DFT-HSE06 gives trigonal Sn$_3$Ga$_8$O$_{16}$ (P$\bar{3}$m1) a calculated E$_g$ of 2.85 eV.
DFT-HSE06 predicts that chalcopyrite GaAgTe$_2$ has a calculated E$_g$ of 1.23 eV. As measured, it has a band gap of 1.35 eV (chalcopyrite).
evGW0 gives Mg18GeSe6S13 (P1) a calculated E$_g$ of 3.61 eV.
r2SCANh predicts that W4Te11SeO48 (P-1) has a calculated E$_g$ of 3.12 eV.
DFT-r2SCAN predicts that orthorhombic Cu$_2$K$_4$Te$_2$S (Pbcn) has a calculated E$_g$ of 2.18 eV.
r2SCANh gives SrAgAs (P63/mmc) a calculated E$_g$ of 0.54 eV.
DFT-HSE06 gives cubic Mn$_3$NiLi$_2$O$_8$ (P4$_3$32) a calculated E$_g$ of 3.11 eV.
DFT-HSE06 predicts that tetragonal HfScAgSe$_2$S$_2$ (P4$_1$22) has a calculated E$_g$ of 1.60 eV.
DFT-HSE06 predicts that trigonal In$_9$B$_{28}$N$_{37}$ (P3) has a calculated E$_g$ of 0.66 eV.
DFT-HSE06 gives rhombohedral PdCa$_4$O$_6$ (R$\bar{3}$c) a calculated E$_g$ of 3.59 eV.
DFT-HSE06 predicts that K2PtSb2 (Cmmm) has a calculated E$_g$ of 0.00 eV.
DFT-HSE06 predicts that orthorhombic Al$_4$CdAs$_2$Se$_4$ (C222) has a calculated E$_g$ of 2.41 eV.
DFT-HSE06 predicts that monoclinic Ga$_2$ZnMgAgNaS$_6$ (C2) has a calculated E$_g$ of 2.80 eV.
DFT-r2SCAN predicts that RbAlGeO4 (Pna21) has a calculated E$_g$ of 4.50 eV.
DFT-HSE06 gives cubic Sc$_2$O$_3$ (Ia$\bar{3}$) a calculated E$_g$ of 5.70 eV. Experiment gives it a band gap of 6.3 eV (bixbyite).
r2SCAN+rVV10 predicts that orthorhombic BiNa$_2$SbSe$_4$ (Imma) has a calculated E$_g$ of 1.30 eV.